r²SCAN ΔSCF predicts that C on N's site next to C on Si's site in beta-Si3N4 (space group P63/m) (charge +3, on the N site with 3 Si at 1.73 to 1.74 Å, atom: N with 1 C at 1.32 Å and 2 Si at 1.78 to 1.95 Å, 1.3 Å from the defect) (remark: such values missed their lab check) has an initial-state N 1s binding-energy shift with respect to the corresponding site in the pristine crystal of 4.06 eV.
r²SCAN+rVV10 predicts that the band of the C-C stretch of CH bonded to two C (mixed with the antisymmetric deformation of CH3 bonded to C; the lower in wavenumber of 2 such; one mode per cell) at the reacting site after the step O-H* + Hf(MeCp)2Me(OMe) → O-Hf(MeCp)2(OMe)* + CH4 on hydroxylated α-Al2O3(0001) surface with 15.3 bridging OH groups per nm² (A_cell = 1.4 nm²) (remark: such values missed their lab check in r2SCAN+rVV10; the product may have lower forms) has a harmonic normal-mode frequency of 1453 cm⁻¹.
rev-vdW-DF2//r²SCAN+rVV10 gives the etch reaction AlF3(s) + 3 HNMe2(g) → Al(NMe2)3(g) + 3 HF(g) of periodic bulk crystal of AlF3 (space group R-3c) (remark: only r2SCAN+rVV10 has a lab check's verdict) an overall reaction energy, normalised to the number of atoms removed of 5.85 eV.
r²SCAN gives an O atom (bonded to 4 In; 3.23 Å from the defect) at interstitial H (charge -1; as a hydroxyl; nearest metals Zn at 2.6 Å, In at 2.7 Å, In at 2.8 Å, Zn at 2.9 Å and In at 3.1 Å) in amorphous In-Zn oxide (In:Zn = 2:1) (remark: such values missed their lab check; a learned potential made the glass; it may ionize in a larger cell; metals trap two of the electrons, and in HSE06 such forms are almost never as stable as charge +1) an oxygen-17 quadrupolar coupling C_Q of -1.19 MHz and an asymmetry η_Q of the quadrupole coupling tensor of 0.70.
HSE06 gives the gallium-iron pair (Ga_Si–Fe_i) in Si (charge 0, spin 3/2, about C3v symmetry, nucleus: Si with 4 Si at 2.34 to 2.36 Å, 4.79 Å from the atom with the most spin, mean of 3 alike) a Voronoi spin population of the atom of 0.001 electrons, an atomic s spin population ρ_s (PAW sphere) of -0.001 electrons and a N_d↑ − N_d↓ in the atom's PAW sphere of 0.001 electrons.
ωB97M-V/SMD//B3LYP-D4 predicts that the intermediate in the aqueous oxidation of the Si-Si bond of Si(OH)3-SiH3 (a cluster model of silicon) by H2O2 with NH3 (3 further explicit waters, etchant at 1 mol/L, its parts already together, multistep oxidation; at this point: adduct) has a Wiberg bond order between the central Si and the leaving Si of 0.83, an IAO net charge q(Si) of the central atom of 1.52 e and an IAO charge on the leaving Si of 0.26 e.
r²SCAN+rVV10 predicts that a cluster of 3 Al atoms on graphene (most stable configuration found, no reaction with the surface) (remark: this method missed its lab check) has a binding energy per atom relative to isolated adatoms (positive = bound) of 0.51 eV, a detachment energy of one atom to an isolated adatom of 1.30 eV, an E_form per atom (vs. bulk metal) of 2.22 eV and an average binding energy per atom of the supported cluster, free-atom reference (positive = bound) of 1.52 eV.
r²SCAN gives a Ga atom (bonded to 4 O; 3.11 Å from the defect) at an O vacancy holding one H (charge +1; as H on metal; the missing O was bonded to 2 Ga and 1 Zn; nearest metals Zn at 1.9 Å, Ga at 2.1 Å, Ga at 2.2 Å, Ga at 3.2 Å and Zn at 3.2 Å) in amorphous Ga-Zn oxide (Ga:Zn = 1:1) (remark: not checked against measurements; a learned potential made the glass; without the cell's charged background, about 0.2 eV higher per unit of positive charge; with the core hole its sign may differ) a Ga 1s binding energy shift in the initial-state approximation, relative to the Ga mean in the pristine film of 0.11 eV and a change in the atom's initial-state Ga 1s binding energy on introducing the defect of -0.08 eV.
RPBE ΔSCF on r²SCAN+rVV10 geometries gives a C atom (in CH3In; bonded to 3 H and In) of reacted InMe3 (split into CH3In (on Co) and 2 × CH3 (on Co)) on bare (0001)-oriented cobalt surface (adsorbed at an areal density of 1.19/nm²) (remark: not checked against measurements; other products may be lower; the hole is probably overscreened in this small cell; a charge-transfer final state, so the main line may lie higher) a C 1s core-level shift (CLS) referenced to C with 3 H and one In as bonded neighbors in the free TMIn molecule, corrected by adding the work function of the adsorbate-free surface of -0.54 eV.
B3LYP-D4/C-PCM gives the second transition state in the aqueous oxidation of the Ge-Ge bond of GeH(GeH3)F-GeH3 (a cluster model of germanium) by H2O2 (3 further explicit waters, etchant at 1 mol/L, multistep oxidation; at this point: 2 Ge-O bonds form, Ge-Ge breaks and O-O breaks) a Ge-Ge bond distance (bond to the leaving group) of 2.543 Å, an absolute value of the imaginary frequency of 507 cm⁻¹, a Ge···O distance for the bond being formed of 3.183 Å and an entering group–reaction centre–leaving group angle of 96 degrees.
HSE06 gives the phosphorus-vacancy pair (PC–VC) in 4H-SiC (4H polytype, charge 0, spin 1/2, on the hexagonal site of C and the quasi-cubic site of C, about Cs symmetry, nucleus: Si with 4 C at 1.88 to 1.89 Å, 3.11 Å from the atom with the most spin, mean of 2 alike) (remark: this charge is never the stable one) a Voronoi spin population of the atom of 0.006 electrons, an atomic s spin population ρ_s (PAW sphere) of 0.001 electrons, a site-projected net spin of p character (PAW sphere) of 0.002 electrons and a N_d↑ − N_d↓ in the atom's PAW sphere of 0.001 electrons.
LAK on r²SCAN geometries predicts that an In atom (bonded to 4 O; to 5 O without the defect; 2.32 Å from the defect) at an O vacancy (charge +2; the missing O was bonded to 3 In; nearest metals In at 2.2 Å, In at 2.3 Å, In at 2.3 Å, In at 3.6 Å and In at 3.6 Å) in amorphous In-Ga oxide (In:Ga = 3:1) (remark: such values missed their lab check, which had only other elements; a learned potential made the glass; the sign means little, as η is near 1) has a ¹¹⁵In C_Q of 309 MHz.
optB88-vdW//rev-vdW-DF2 gives MoCpN adsorbed on Mo/N-terminated β-Mo2N(001) (remark: the same calculation in rev-vdW-DF2 missed its lab check) a formation energy (reference phases: Mo(s), CH4(g), NH3(g), H2(g)) of 4.45 eV.
PBE0-D3(BJ)/SMD//B3LYP-D4 with no outer waters and a literature proton hydration energy gives the aqueous equilibrium [Ce(H2PO4)(H2O)7]²⁺ + H2O ⇌ [Ce(HPO4)(H2O)8]⁺ + H⁺ (ligand, in any protonation state: phosphate) (remark: the same calculation in ωB97M-V/SMD missed its lab check; the method's mean absolute error on like measurements is 4.1 log units) a pK_a at 25 °C of 5.3.
r²SCAN-D4//ωB97X-D3(BJ) gives the gas-phase dissociative ionization e⁻ + iBu → iPr⁺ + CH2 + 2 e⁻ (parent molecule: isobutyl radical) (remark: not checked against measurements) a thermodynamic energy threshold E_thr at 0 K of 11.23 eV.
transition-state theory on rev-vdW-DF2//r²SCAN+rVV10 gives MoOF4 adsorbed on a full inhibitor layer of acetylacetone (enol) (bound by Hacac → C5H7O2* + ½ H2; 2.7 per nm²) on W (110), bare (slab cell with a surface area of 1.48 nm²) (remark: not checked against measurements; the adsorbed precursor is ionized, so this holds only at about one per cell; with estimated vibrations) an activation energy for molecular desorption from the Arrhenius equation at 400 °C of 0.77 eV, a log10 k_des (k_des in s⁻¹) for desorption of the intact molecule at 250 °C of 8.4, a log10 k_des (k_des in s⁻¹) for desorption of the intact molecule at 400 °C of 10.1 and a log10 k_des (k_des in s⁻¹) for desorption of the intact molecule at 550 °C of 11.2.